RPBE run on NiAl bicrystal (CsCl structure type) with Ni atoms replaced by Ta at its Σ9 (221)[1-10] symmetric tilt boundary, boundary loaded with 1.35 solute atoms per nm² (remark: not checked against measurements; a lower structure may exist) finished: segregation energy from the same sort of site in bulk NiAl (negative if bound) (most stable site) = -1.20 eV